DFT results

Compound, Space group, Functional, Mean mass of the heavier carrier [mₑ]
hexagonal NaSrSb, P-62m, r²SCAN, 0.53